{"compound": "tetragonal Zn2HgTe3", "space_group": "I-4m2, tetragonal", "method": "MS1", "effective mass of electrons [m₀]": 0.04}
{"compound": "rhombohedral ordered In0.25Al0.75As0.5Sb0.5", "space_group": "R3m, rhombohedral", "system": "(11-20) facet, t_film = 8.5 Å", "method": "HSE06 hybrid DFT", "surface energy per unit area [J/m²]": 0.6}
{"compound": "triclinic MnLiPO5", "space_group": "P-1, triclinic", "system": "neutral Mn-on-Li antisite, 32-atom cell, μi = μi(pure element)", "method": "DFT (PBEsol)", "E_f [eV]": 2.0}
{"compound": "hexagonal Ta4B3Sn", "space_group": "P63/mmc, hexagonal", "system": "neutral B vacancy (site 2 of 2), 48-atom cell, μi = μi(pure element)", "method": "DFT (PBEsol)", "E_f [eV]": 2.4}
{"compound": "tetragonal Ga2IrTi5", "space_group": "I4/mmm, tetragonal", "system": "neutral Ga vacancy, 32-site supercell", "method": "DFT (PBEsol)", "density of states within about 0.4 eV of the Fermi energy [states/eV per atom]": 0.880}
{"compound": "Zr5Pb3Sn", "space_group": "P63/mcm", "method": "DFT-LDA", "density of states within about 0.4 eV of the Fermi energy [states/eV per atom]": 0.637}
{"compound": "monoclinic Al2GaSc3N6", "space_group": "Pm, monoclinic", "method": "r2SCAN meta-GGA", "unit-cell edge length a [Å]": 5.287, "cell parameter along the b axis [Å]": 3.053, "unit-cell edge length c [Å]": 7.485}
{"compound": "orthorhombic CoZr2Hf", "space_group": "Cmc21, orthorhombic", "method": "r2SCAN meta-GGA", "average bond length from Hf to its 2 closest atoms [Å]": 2.538}
{"compound": "rhombohedral ZnCu6", "space_group": "R-3, rhombohedral", "method": "DFT (PBEsol)", "density of states within about 0.2 eV of the Fermi energy [states/eV per atom]": 0.276}
{"compound": "Mn2Co3Ga", "space_group": "P-3m1", "system": "neutral Co-on-Ga antisite, 36-atom cell, from the pure elements", "method": "DFT (PBEsol)", "E_f [eV]": 1.5}
{"compound": "tetragonal CuAgMg4", "space_group": "I422, tetragonal", "system": "(100) facet, t_film = 6.5 Å", "method": "r2SCAN meta-GGA", "electron work function [eV]": 3.3}
{"compound": "hexagonal InCoSc3", "space_group": "P63/mmc, hexagonal", "system": "Ni replacing Co, substituted fraction x = 1/6", "method": "r2SCAN meta-GGA", "unit-cell edge length a [Å]": 6.915, "unit-cell edge length c [Å]": 5.067, "average of the 8 shortest interatomic distances from the doping site [Å]": 2.507, "ΔV/V (per-atom volumes) [%]": 0.255}
{"compound": "rhombohedral Ti2Hf2C3N", "space_group": "R-3m, rhombohedral", "system": "(11-20) facet, t_film = 6.3 Å", "method": "r2SCAN meta-GGA", "surface energy per unit area [J/m²]": 3.3}
{"compound": "MgRuIrGe", "space_group": "F-43m", "method": "SevenNet-l3i5 (machine-learned potential)", "lowest zone-centre optic mode frequency (negative when imaginary) [1/cm]": 136.6}
{"compound": "CuH3NCl", "space_group": "I213", "system": "neutral H vacancy, 48-atom cell", "method": "DFT (PBEsol)", "total magnetization of the cell [μ_B]": 1, "maximum site-projected spin moment [μ_B]": 0.352}
{"compound": "Cu2ZnPbSe4", "space_group": "Fmm2", "method": "optB88-vdW", "density of states within about 0.4 eV of the Fermi energy [states/eV per atom]": 0.382}
{"compound": "rhombohedral Cu8AgSe6", "space_group": "R-3, rhombohedral", "system": "S replacing Se, substituted fraction x = 1/12", "method": "HSE06 hybrid DFT", "remark": "doubtful: the cells may differ in a second way, such as a distortion that only some of them made, so their differences needn't come from the stated change", "energy of substitution [eV]": -0.1}
{"compound": "Ti3GaC", "space_group": "C2/m", "system": "Mg substituting for Ti (next to 1 C), 1 in 18", "method": "HSE06 hybrid DFT", "energy of substitution [eV]": 1.3}
{"compound": "tetragonal SnZn2Pt9", "space_group": "P4/mmm, tetragonal", "system": "neutral C interstitial, 24-atom cell, μi = μi(pure element)", "method": "r2SCAN meta-GGA", "E_f [eV]": 2.5}
{"compound": "CoAl6Si2", "space_group": "P-62m", "system": "Ge substituting for Si, 25% Ge", "method": "DFT (PBEsol)", "density of states within about 0.4 eV of the Fermi energy [states/eV per atom]": 0.265}
{"compound": "orthorhombic NiScGe", "space_group": "Pnma, orthorhombic", "system": "(010) facet, t_film = 4.0 Å", "method": "DFT-LDA", "density of states within about 0.2 eV of the Fermi energy [states/eV per atom]": 0.485}
{"compound": "Rb2NaRhCl6", "space_group": "P-3m1", "method": "PET-OMat-S (machine-learned potential)", "compression modulus [GPa]": 8}
{"compound": "trigonal In3Ag8Au", "space_group": "P3m1, trigonal", "system": "Ni replacing Ag (site 7 of 8), substituted fraction x = 1/32", "method": "HSE06 hybrid DFT", "remark": "doubtful", "energy of substitution [eV]": 0.8}
{"compound": "Cu2Sb2Se5", "system": "neutral Se vacancy (next to 2 Cu) in a sheet, 36-site supercell", "method": "HSE06 hybrid DFT", "electron work function [eV]": 5.8}